Computed values

rev-vdW-DF2 run on amorphous SiO2 with 4.1 OH per nm², band of the C-C stretch of CH2 bonded to C and Si (mixed with the C-C stretch of CH3 bonded to C; one mode per cell) at the reacting site after the step O-H* + Si(nPr)Cl3 → O-Si(nPr)Cl2* + HCl, 1.5 nm² cell (remark: not checked against measurements; one small patch, and a learned potential made the glass; the product may have lower forms) finished: IIR per cell (E ⊥ surface) = 10 km/mol